Computed values

formula & space group & case & functional & remark & net moment [μB per atom] \\
\hline
SrFe$_2$NAs & Cmcm & (100) surface, 7.7 Å film & DFT-r2SCAN & - & 1.01 \\
Ho$_2$SbO$_2$ & I4/mmm & - & PBEsol+U & - & 1.60 \\
W$_2$MoVO$_8$ & Cmmm & (010) surface, 3.4 Å film & DFT-PBEsol & doubtful & 0.37 \\
ZrVSe$_4$ & P2$_1$ & (001) surface, 13.1 Å film & DFT-HSE06 & - & 0.17 \\
VSnPt2Se8 & C2/m & sheet, 2 layers & BEEF-vdW & - & 0.08 \\
PdNi$_4$ & - & (110) thin film, about 8 Å thick ({210} on the underlying cubic axes), with Pt for the outermost Ni & MS-B86bl & - & 0.64 \\
RuNi$_2$Cu & R3m & (11-20) surface, 7.7 Å film & DFT-HSE06 & doubtful & 0.81 \\
ThCr2Si2-type RbCo2Se2 & I4/mmm & (101) surface, 11.0 Å film & HSE03 & - & 1.00 \\
Mn$_4$Fe$_2$PbSi & P-4m2 & - & DFT-PBEsol & doubtful & 0.51 \\
NaCl-type PuAs & - & (110) surface, 12.2 Å film & DFT-r2SCAN & - & 2.50 \\
Mg4Co & C2/c & (001) surface, 15.6 Å film & HISS & - & 0.34 \\
Co$_4$ZnGa$_3$ & P4/mmm & (110) surface, 8.0 Å film & DFT-PBEsol & - & 0.16 \\
Mg5MnPt6 & Immm & (001) surface, 18.7 Å film & DFT-PBEsol & - & 0.37 \\
CoAs$_2$O$_6$ & P-31m & (10-11) surface, 6.1 Å film & DFT-r2SCAN & not the ground state & 0.33 \\
CoPd$_2$Ni$_5$ & Immm & - & BEEF-vdW & - & 0.68 \\
Co$_3$PdNi$_2$ & P4/mmm & (110) surface, 5.3 Å film & DFT-HSE06 & doubtful: the cells may be in different spin or electronic states, so their differences needn't come from the stated change & 1.41 \\